Simulation summary

Calculations on tetragonal CeBiOS2 [P4/nmm] with r2SCAN+rVV10 yield a magnetic moment at the Ce site of 0.75 μ_B.
Calculations on Cs2AuIF8 [Immm] with HSE06 yield a computed bandgap energy of 3.32 eV.
With r2SCAN shifted to the HSE06 gap, we obtain for tetragonal Ra2ZnN2 [I4/mmm] a RI at 589 nm (polarization ⊥ c) of 2.63 and a c-axis refractive index at 589 nm of 2.97.
Calculations on C2H8NO2P [P21/c] with r2SCAN+rVV10 yield an average QTAIM atomic volume of C of 11.6 Å³, an average QTAIM atomic volume of H of 4.7 Å³, an average QTAIM atomic volume of P of 4.1 Å³, an average QTAIM atomic volume of O of 17.9 Å³ and an average QTAIM atomic volume of N of 14.1 Å³.
With r²SCAN, we obtain for orthorhombic CsCuSc2S4 [Cmcm] a normalized first moment of the occupied S 3p projected density of states about the VBM of -3.12 eV.
Calculations on tetragonal Rb2WOCl5 [I4mm] with r2SCAN+U+rVV10 yield an electron occupation of the 4p subshell per rubidium atom of 6.0, a normalized first moment of the occupied Rb 4p projected density of states about the VBM of -9.26 eV, an electron occupation of the 5d subshell per tungsten atom of 3.6, a normalized first moment of the occupied W 5d projected density of states about the VBM of -3.86 eV, an electron occupation of the 2p subshell per oxygen atom of 4.6 and a normalized first moment of the occupied O 2p projected density of states about the VBM of -3.57 eV.
Calculations on cubic BaRhIn [P213] with r²SCAN yield an optical absorption per unit volume of a small spherical particle in water between 400 and 700 nm of 24 μm²/μm³ and an optical absorption per unit volume of a small spherical particle in water between 700 and 1350 nm of 6.7 μm²/μm³.
With r2SCAN+rVV10, we obtain for Rb4NiAs2 [R-3m] a computed direct band gap of 0.96 eV.
Calculations on orthorhombic NbPdCu2 [Pmmn] with r²SCAN yield a N_4d(E_F) of Nb in states/(eV·Nb atom) of 1.29, a N_4d(E_F) of Pd in states/(eV·Pd atom) of 0.23 and a N_3d(E_F) of Cu in states/(eV·Cu atom) of 0.12.
Calculations on monoclinic lanthanum magnesium titanate [P21/c] with r²SCAN yield an E_above_hull of 0.0 meV per atom, an atomisation energy per atom of 6.70 eV atom⁻¹ and a ρ of 6.06 g/cc.
Calculations on orthorhombic Ca3Pd2Ag2 [Cmmm] with r²SCAN yield a 450 nm reflectance of 45 %, a 550 nm reflectance of 54 %, a 633 nm reflectance of 57 % and a 650 nm reflectance of 59 %.
With r²SCAN, we obtain for Fr2NaAu2 [C2/c] a first-neighbor distance r(Au–Au) of 2.92 Å, a shortest Na–Au bond length of 3.10 Å and a shortest Fr–Au bond length of 3.61 Å.
Calculations on monoclinic Ca2FeIrO6 [C2/m] with r2SCAN+U yield a DOS at E_F with SOC of 0.26 per eV per atom.
With r²SCAN, we obtain for cubic Nb3Au [Pm-3n] an optical absorption per unit volume of a small spherical particle in water between 400 and 700 nm of 10 μm²/μm³ and an optical absorption per unit volume of a small spherical particle in water between 700 and 1350 nm of 3.2 μm²/μm³.
With r²SCAN, we obtain for ScHf5Co6 [Cmmm] an electron occupation of the 3d subshell per scandium atom of 1.9, a mean energy of the filled scandium 3d states measured from the Fermi level of -2.14 eV, an electron occupation of the 5d subshell per hafnium atom of 3.2, a mean energy of the filled hafnium 5d states measured from the Fermi level of -2.56 eV, an electron occupation of the 3d subshell per cobalt atom of 7.8 and a mean energy of the filled cobalt 3d states measured from the Fermi level of -2.37 eV.
With r²SCAN, we obtain for hexagonal ScNi6Sn6 [P6/mmm] an electron occupation of the 5p subshell per tin atom of 2.9 and a mean energy of the filled tin 5p states measured from the Fermi level of -3.96 eV.
With r2SCAN+U, we obtain for monoclinic AgNiF5 [C2/c] a valence-band separation E_v1 − E_v2 within the VBM spin channel of 0.00 eV.
With r2SCAN+rVV10, we obtain for KIn(C2O4)2·4H2O [I41/a] an electron occupation of the 3p subshell per potassium atom of 6.0, a normalized first moment of the occupied K 3p projected density of states about the VBM of -9.99 eV, an electron occupation of the 5s subshell per indium atom of 0.6, a normalized first moment of the occupied In 5s projected density of states about the VBM of -6.03 eV, an electron occupation of the 5p subshell per indium atom of 0.8 and a normalized first moment of the occupied In 5p projected density of states about the VBM of -5.37 eV.
With r²SCAN, we obtain for tetragonal Mo5Cr4 [I4/mmm] (remark: With all its spins parallel, the crystal lies 208 meV per spin above this order in r2SCAN, which is far less than in the model. So its spins don't follow the model, and none of these values can be relied on) a ⟨μ_spin(Cr)⟩ including induced moments of 1.55 μ_B.
Calculations on monoclinic LaAgSnSe3 [P21/m] with r2SCAN+rVV10 shifted to the HSE06 gap yield a n(589 nm) at 39° from the a axis of 3.63, a refractive index n along [010] at λ = 589 nm of 3.75 and an index of refraction at 589 nm for light polarized 27° from the c-axis of 4.06.
Calculations on K3Na3SrI8 [R-3m] with r2SCAN+rVV10 yield a principal component of the electric field gradient at the potassium site of -0.53 ×10²¹ V/m², a quadrupole asymmetry parameter for potassium of 0.61, a magnitude of the K quadrupole coupling constant of 0.778 MHz, a highest ν_NQR(K) of 0.413 MHz, a principal component of the electric field gradient at the sodium site of -0.048 ×10²¹ V/m² and a quadrupole asymmetry parameter for sodium of 0.55.
Calculations on HfPt4Al3 [R-3m] with r²SCAN yield a volume per atom of 15.6 Å³ per atom.
With r2SCAN+rVV10, we obtain for monoclinic Ni2IrSe6 [C2/m] an optical absorption per unit volume of a small spherical particle in water between 400 and 700 nm of 21 μm²/μm³ and an optical absorption per unit volume of a small spherical particle in water between 700 and 1350 nm of 4.6 μm²/μm³.
Calculations on orthorhombic NaPbClF2 [Cmcm] with r2SCAN shifted to the HSE06 gap yield a refractive index n_a at 589 nm of 1.85, a refractive index n along [010] at λ = 589 nm of 1.79 and a c-axis refractive index at 589 nm of 1.84.